DFT results

[rev-vdW-DF2] Cu4Te3 (R-3m): density = 6.90 g/cm³, energy above competing phases = 56 meV/atom, states at Fermi level = 0.45 per eV per atom [expt.: Cu4Te3 (rickardite, tetragonal, P4/nmm): density 7.54 g/cm³]